Calculated properties

Crystal	Symmetry	System	Method	Remark	Result
a single Cu adatom on Rh(111)	-	-	PBEsol	the same calculation in r2SCAN+rVV10 missed its lab check on barriers	E$_a$ for hopping along the fast-diffusion direction 0.121 eV
the gas-phase silylation MoCp(CO)2(NO) + SiH4 → Mo(SiH3)(CO)2(NO) + CpH	-	-	r2SCAN-D4//ωB97X-D3(BJ)	not checked against measurements; the saddle lies below the separated products	H(TS) − H(separated reactants) at 298 K on the singlet (S = 0) surface 221.1 kJ mol⁻¹
amorphous InGaZnO_x (In/Ga/Zn molar ratio 1/2/1)	-	O atom (bonded to 2 Ga and 1 Zn; 3.45 Å from the defect) at interstitial H (charge -1; as H on metal; nearest metals In at 1.8 Å, Ga at 2.2 Å, Ga at 2.7 Å, Zn at 3.1 Å and In at 3.1 Å)	r²SCAN	such values missed their lab check; a learned potential made the glass; usually not the lowest form at this charge	C_Q (e²qQ/h) of ¹⁷O 5.32 MHz; quadrupolar asymmetry parameter η$_Q$ 0.72
amorphous SiO$_2$ with 4.1 OH groups/nm²	-	Ta atom (in Cl2Ta; bonded to 2 Cl, and to 3 O of the surface) of the adsorbed product of the step O-H* + (O)2TaCl3* → (O)3TaCl2* + HCl (earlier: TaCl5 binds at O-H and loses Cl as HCl, then the grafted group loses Cl as HCl to another O-H), at a coverage of 0.69/nm²	HSE06 ΔSCF on r2SCAN+rVV10 geometries	its lab check passed, but had no case like this; one small patch, and a learned potential made the glass; the surface is metastable, as it has a lower form; its calibration, in a metal, may not carry over; the product may have lower forms; less sure for a transition metal in a compound	Ta 4f7/2 core ionization energy (relative to the vacuum level of the surface with no adsorbate, calibrated using one experimental peak) 33.35 eV
initially bare Pt(111), after adsorbing 11.2 I per nm²	-	0.80 nm² cell	r2SCAN+rVV10	a rebuilt layer, which a real surface needn't reach; r2SCAN+rVV10's magnetism here may be an artefact	mean Bader charge before the modification, lifted surface Pt bonded to 6 I of the added atoms -0.06 e; mean Bader charge on the modified surface, lifted Pt bonded to 6 added I 0.07 e
gas-phase reaction Ti(OtBu)4 → Ti(OH)(OtBu)3 + Me2C=CH2	-	-	PBE0-D3(BJ)	not checked against measurements	molar enthalpy of reaction, Δ_rH_m, at 298 K 82.1 kJ mol⁻¹; entropy change of the reaction at 298 K and 1 bar 195 J/(mol K)
gaseous Ru(allyl)Br(CO)	-	name: (allyl)bromo(carbonyl)ruthenium	ωB97X-D3(BJ)	-	Ru Hirshfeld charge 0.37 e; stockholder (Hirshfeld) charge of the coordinated allyl -0.03 e; Br Hirshfeld charge -0.28 e; Hirshfeld charge on the CO ligand -0.06 e
CuSrP	No. 194	at the r2SCAN equilibrium geometry	PBEsol	it has a gap, or nearly one, in some functional, so may be no metal	average carrier speed at the Fermi level 3.81 ×10⁵ m/s